First-principles data

pseudowollastonite-type BaGeO3 by DFT-HSE06 -> theoretical smallest direct gap 5.47 eV, theoretical band gap including spin-orbit coupling 5.41 eV
ordered HgBr0.5Cl0.5 [I4mm] by DFT-HSE06 -> theoretical smallest direct gap 3.74 eV, theoretical band gap including spin-orbit coupling 2.98 eV, theoretical SOC-corrected minimum direct gap 3.75 eV